First-principles data

Ir on Al's site in InAl3P4 (space group P-43m) (an ordered alloy) was studied in DD-RSH-CAM, where its distance from the Ir atom to its nearest neighbour, P (charge -1) equals 2.31 Å, its displacement of the Ir atom from the lattice site (charge -1) equals 0.15 Å, its distance from the Ir atom to its nearest neighbour, P (charge -2) equals 2.32 Å and its displacement of the Ir atom from the lattice site (charge -2) equals 0.11 Å.